Computed values

At the r²SCAN level, an O vacancy with 2 of its neighboring O swapped for 2 N, near the a-Al2O3/a-InGa3Zn2O8 interface (at a depth of 0.3 Å in amorphous InGa3Zn2O8 from interface 1) (remark: one site in one model; a metastable level in HSE06; the same calculation in HSE06 missed its lab check) shows an E(+1/0) − EV, with EV of amorphous InGa3Zn2O8 of 1.12 eV.
According to TASK, an O vacancy with 2 of its neighboring O swapped for 2 N, near the a-HfO2/a-InGa3Zn2O8 interface (at a depth of 0.2 Å in amorphous HfO2 from interface 1) (remark: one site in one model; the glass itself may hold the carrier; includes a wider rearrangement of the stack; the same calculation in HSE06 missed its lab check) has an E(+2/0) − EV, with EV of amorphous InGa3Zn2O8 of 1.80 eV.